Calculated properties

With r2SCAN meta-GGA, we obtain for Ta diffusing interstitially in In2O3 (indium oxide) (Ia-3) (bixbyite, q=+5) (remark: In r2SCAN a form with the displaced host atom further from the guest, or the host further rearranged, lies up to 1.2 eV below the lowest compact form) a migration barrier for 3D percolation of 1.67 eV. With RPA+ on r²SCAN's orbitals, we obtain for Ar diffusing interstitially in HfZrO4 (HZO) (ordered ferroelectric, q=0) (remark: r2SCAN's barrier changed by -0.35 eV from the smaller supercell to the larger, so it may not be converged in the cell's size; this method missed its lab check) an E_m along [0 0 1] of 1.53 eV. With HSE06 hybrid DFT, we obtain for Zr diffusing interstitially in SiGe (ordered zinc-blende, q=0, unpaired electrons: 2) a migration energy E_m for 3D transport of 2.16 eV. With RPA+ on HSE06's orbitals, we obtain for diffusion of the Zn_Ga-v_Ga complex in GaAs (gallium arsenide) (zinc-blende, q=-4) (remark: The guest and the vacancy have formal charges of one sign, so they may repel, and be kept together only by the definition; this method missed its lab check) a migration energy E_m for 3D transport of 2.04 eV. With r2SCAN meta-GGA, we obtain for N diffusing interstitially in CaF2 (calcium fluoride) (fluorite-type, q=-1, unpaired electrons: 2) (remark: this method missed its lab check) a migration energy E_m for 3D transport of 0.60 eV. Calculations on Fe diffusing interstitially in BN (boron nitride) (hexagonal, q=+1, unpaired electrons: 3) with r2SCAN meta-GGA (remark: this method missed its lab check) yield a diffusion barrier in the (0 0 1) plane of 0.45 eV. Calculations on C migration by the interstitial mechanism in ZnO (wurtzite, charge +4) with r2SCAN meta-GGA (remark: this method missed its lab check) yield a diffusion barrier in the (0 0 1) plane of 1.48 eV. With RPA+ on r²SCAN's orbitals, we obtain for Zn migration by the interstitial mechanism in YF3 (orthorhombic, charge +2) (remark: this method missed its lab check) an E_m along [0 1 0] of 1.51 eV. Calculations on diffusion of the O_N-v_N complex in Si3N4 (silicon nitride) (β-phase, q=+2) with RPA+ on r²SCAN's orbitals (remark: At the highest saddle the closed shell isn't the lowest electronic state; this method missed its lab check) yield an E_m along [0 0 1] of 5.24 eV. Calculations on Be diffusing interstitially in SiC (silicon carbide) (F-43m) (3C, q=+2) with HSE06 hybrid DFT yield a migration barrier for 3D percolation of 2.63 eV. Calculations on K diffusing interstitially in GaSb (gallium antimonide) (zinc-blende, q=+1) with HSE06 hybrid DFT yield a migration energy E_m for 3D transport of 1.49 eV. With HSE06 hybrid DFT, we obtain for Au diffusing interstitially in HfO2 (hafnium oxide) (polar orthorhombic, q=-1) (remark: In r2SCAN a form with the displaced host atom further from the guest, or the host further rearranged, lies up to 0.1 eV below the lowest compact form; this method missed its lab check) an E_m along [0 0 1] of 1.30 eV. With RPA+ on HSE06's orbitals, we obtain for Ti diffusing interstitially in BeO (beryllium oxide) (wurtzite, q=+2, unpaired electrons: 2) (remark: this method missed its lab check) a diffusion barrier in the (0 0 1) plane of 1.06 eV. Calculations on He diffusing interstitially in TiSi2 (titanium disilicide) (Fddd) (C54) with r2SCAN meta-GGA yield a migration barrier for 3D percolation of 0.27 eV. With RPA+ on r²SCAN's orbitals, we obtain for Cl diffusing interstitially in SnO (tin monoxide) (tetragonal, q=-1) (remark: this method missed its lab check) a diffusion barrier in the (0 0 1) plane of 0.08 eV. Calculations on diffusion of the Al_Mg-v_Mg complex in MgO (magnesium oxide) (rock-salt, q=-1) with r2SCAN meta-GGA (remark: this method missed its lab check) yield a migration energy E_m for 3D transport of 2.20 eV.